compound & space group & functional & result \\
\hline
ScRuPdGa & F-43m & DFT (r2SCAN) & unscreened plasma energy of the conduction electrons 2.92 eV; lowest plasmon frequency 14.08 eV; fraction of incident sunlight absorbed by an opaque specimen 46 %; light transmittance τ$_{v}$ of a 10 nm layer 30 %; average imaginary part of the interband relative permittivity (800–2500 nm) 42 \\
TaPd$_{2}$Te$_{3}$ & P2$_{1}$/m & r2SCAN+rVV10 & average Bader volume of Pd 18.5 Å^3; average Bader volume of Ta 14.6 Å^3; average Bader volume of Te 32.0 Å^3 \\
Hf4TlInC2 & P-6m2 & DFT (r2SCAN) & unscreened plasma energy of the conduction electrons 4.15 eV; minimum unscreened plasma energy over polarizations 1.86 eV; lowest plasmon frequency 14.85 eV; fraction of incident sunlight absorbed by an opaque specimen 47 %; light transmittance τ$_{v}$ of a 10 nm layer 25 %; hyperbolic bandwidth 0.00 eV \\
Ca2TiPd3Sb4 & P-4m2 & DFT (r2SCAN) & titanium 3d occupation number per atom 2.9; occupied Ti 3d band center relative to the Fermi level -1.64 eV; palladium 4d occupation number per atom 9.5; occupied Pd 4d band center relative to the Fermi level -3.36 eV; antimony 5s occupation number per atom 1.7; occupied Sb 5s band center relative to the Fermi level -9.83 eV \\
BaSrRh2N2 & P-4m2 & DFT (r2SCAN) & ⟨q$_{Bader}$⟩(Ba) 1.33 e; ⟨q$_{Bader}$⟩(Sr) 1.45 e; ⟨q$_{Bader}$⟩(Rh) -0.12 e; ⟨q$_{Bader}$⟩(N) -1.27 e \\
Li$_{17}$Ag$_{3}$Sn$_{6}$ & P31m & DFT (r2SCAN) & average Bader volume of Li 4.0 Å^3; average Bader volume of Ag 31.6 Å^3; average Bader volume of Sn 52.2 Å^3 \\
Hf2InC MAX phase & P63/mmc & DFT (r2SCAN) & imaginary part of the dielectric constant due to interband transitions at 3 eV 12; imaginary part of the dielectric constant due to interband transitions at 5 eV 9.1 \\
NbNi8RhAl2 & P4/mmm & DFT (r2SCAN) & hyperbolic bandwidth 0.00 eV; average imaginary part of the interband relative permittivity (800–2500 nm) 53 \\